Q: What does r²SCAN+rVV10 give for polar orthorhombic (Pca21) ZrO2 ((101) film at +1% biaxial strain, lowest unconstrained path found for polarization reversal in 32 formula units) (remark: not checked against measurements; its saddle is one of uniform reversal)?
A: The polarization switching barrier is 36.8 meV per formula unit.

Q: What does rev-vdW-DF2 give for the band of the O-H stretch of hydrogen-bonded OH bonded to two Al (the higher in wavenumber of 2 such; one mode per cell) at the reacting site after the step O-SiMe3* + ZnEt2 → O-ZnEt* + SiMe3Et (earlier: SiMe3(NMe2) binds at O-H and loses NMe2 as HNMe2) on hydroxylated α-Al2O3(0001), with 15.3 bridging OH per nm² (1.4 nm² cell) (remark: such values missed their lab check in r2SCAN+rVV10; the product may have lower forms)?
A: The ν̃_harm is 3598 cm⁻¹.

Q: What does harmonic transition-state theory on rev-vdW-DF2 give for Zr(CH$_3$CH(CH$_2$)CH$_3$)Br$_3$* → ZrBr$_3$* + CH$_3$CH(CH$_2$)CH$_3$* on the Al-terminated D0_23-ZrAl$_3$(110) surface (remark: this method missed its lab check on barriers)?
A: The log₁₀ of the forward rate constant k$_f$ (s⁻¹) at 200 °C is 8.5, the log₁₀ of the forward rate constant k$_f$ (s⁻¹) at 300 °C is 9.4, the log₁₀ of the forward rate constant k$_f$ (s⁻¹) at 400 °C is 10.0 and the log10 of the reverse rate coefficient in s⁻¹ per surface site at 300 °C, for unit coverages of the reacting species is 10.9.

Task: estimate the DD-RSH-CAM result for a titanium-for-magnesium substitution in cubic CdMg$_3$Te$_4$ (P-43m, no. 215) (alloy with ordered site occupancies) (remark: spin-orbit coupling matters here, and is left out; less sure for a partly filled d or f shell; this method missed its lab check).
Answer: (+/0) level relative to the valence band maximum 1.10 eV and (+/0) level's depth below the conduction band minimum 2.25 eV